{"compound": "bare InP(110) surface", "system": "reaction Zn(CH3)2(g) → ZnCH3* + CH3* (dissociative adsorption; ZnCH3 goes to the P atom and CH3 to the In atom) at two top atoms that face each other across a trough (bare In and bare P), 1.47 nm² surface cell", "method": "r2SCAN+rVV10", "Zn-P internuclear distance across the new bond in the optimized product structure [Å]": 2.28, "C-In internuclear distance across the new bond in the optimized product structure [Å]": 2.22}
{"compound": "4H-SiC", "space_group": "P63mc", "system": "Al on Si's site next to B on C's site, 4H polytype, charge +1, spin 1/2, on the hexagonal site of Si and the quasi-cubic site of C, about Cs symmetry, nucleus: Al with 3 C at 1.93 Å and 1 B at 2.38 Å, part of the defect, 2.38 Å from the atom with the most spin", "method": "DFT-HSE06", "remark": "this charge is never the stable one; probably depends on the cell's size; the isotropic part lacks core polarization", "isotropic ²⁷Al HFCC [MHz]": -10.9, "²⁷Al dipolar hyperfine coupling b (A∥ = a_iso + 2b) [MHz]": 0.84}